[HSE06 hybrid DFT] TiAlRu (Pmmm), 1 + 1 superlattice: atomic volume = 14.3 Å³/atom
[MACE-MPA-0 (machine-learned potential)] ordered Ag2PbSe1.5S1.5 (Cm), m/n superlattice, m = 2, n = 2: atomic volume = 27.7 Å³/atom
[r2SCAN meta-GGA] Ba2BiO6Sb (Cm), m/n superlattice, m = 2, n = 2: formation energy from the elements = -2.24 eV atom⁻¹
[DFT (PBEsol)] Pt4V (I4/m): atomic volume = 14.6 Å³/atom
[HSE06 hybrid DFT] BiO3Y (P3m1), m/n superlattice, m = 1, n = 1: GH = 42.42 GPa, Hill-averaged Young's modulus = 114.0 GPa, νH = 0.344, polycrystalline longitudinal sound velocity = 4.742 km/s, transverse elastic wave velocity in the polycrystal = 2.311 km/s, Debye temperature derived from elastic moduli = 317.3 K
[DFT (PBEsol)] YGe2 (C2/m): atomic volume = 21.0 Å³/atom
[r2SCAN meta-GGA] ordered CoAl0.5Ga0.5Ge (Pmc21), m/n superlattice, m = 1, n = 1: atomic volume = 14.2 Å³/atom
[HSE06 hybrid DFT] ordered Sn0.5Ge0.5S0.5Te0.5 (R3m): formation energy from the elements = -0.18 eV atom⁻¹